Calculated properties

Crystal & Symmetry & Method & Lowest optical phonon at the zone centre (negative if imaginary) [cm⁻¹] \\
\hline
K4H4TeSSe2 & Cm & PET-OMat-S+D3(BJ) (machine-learned potential) & 32.12 \\